Task: estimate the vdW-DF-cx result for a sheet of HfSnS4 (C2/m) (2 layers).
Answer: valence band maximum below the vacuum level 6.45 eV